| crystal | symmetry | case | functional | result |
|---|---|---|---|---|
| Ag1 Au1 In3 Pd1 Y3 | P3 | - | HSE | density of states within about 0.4 eV of the Fermi level 0.367 states/eV per atom |
| Ca1 Fe1 O6 Te1 | P312 | neutral interstitial hydrogen atom, 27-atom cell, from the pure elements | r²SCAN | formation energy 1.7 eV |
| Pd2 Si1 | Fm3̄m | bismuth-on-silicon substitution, 1 in 8 | MS-B86bl | density of states within about 0.4 eV of the Fermi level 0.508 states/eV per atom |
| ordered Hf₅Mo₀.₅W₀.₅Cu₂ | Cmmm | - | r²SCAN | calculated band gap 0.0 eV |